DFT results

Crystal  Symmetry  Theory  V/N [Å3/atom]
La2Mg3Ge3  R-3m  r²SCAN  24.2
CaMgCoSnS4  Pm, #6  r²SCAN  22.3
Cu3Zn3In  P4/nmm, #129  r²SCAN  14.4
manganese(I) fluoride  R-3m, #166  HSE  15.3
La2In3N5  Cmc21, #36  r²SCAN  17.0
CoIn  P6/mmm  r²SCAN  17.8
MnWO4(SeO3)  P21/c, #14  r2SCAN+U+rVV10  11.9
BaSn2AsN  C2221  r²SCAN  28.3